PBEsol gives Ag5PS4Cl2 (Amm2, No. 38) (remark: without LO-TO splitting) a highest optical phonon frequency at Γ of 501 cm^-1. PBE+U predicts that Sr2CrAs2O9 (P21/m, No. 11) has a largest local magnetic moment (spin contribution) of 2.210 Bohr magnetons. PBE gives fluorite titanium dioxide an arithmetic mean of the Voigt and Reuss shear moduli of 82.92 GPa, a Young's modulus E in the Hill approximation of 223.9 GPa, a relative energy vs. the P3121 polymorph of 233.5 meV atom⁻¹ and a Poisson's ratio (Voigt–Reuss–Hill average) of 0.350. When TiO2 (rutile, P42/mnm) is measured, the shear modulus is 112.4 GPa (298 K, isotropic average) and the Poisson's ratio is 0.28. When TiO2 (tetragonal) is measured, the Young's modulus is 283 GPa. PBEsol predicts that BaSrRu2O6 (Amm2) (-1.2% biaxial strain in the (001) plane) has a unit-cell parameter a of 7.360 Å, a unit cell dimension b of 3.201 Å, a c of 10.41 Å, a density of 7.084 g/cm3, a mean nearest-neighbour (NN) spacing of 2.098 Å and a shortest center-to-vertex distance in the Sr coordination polyhedron of 2.527 Å.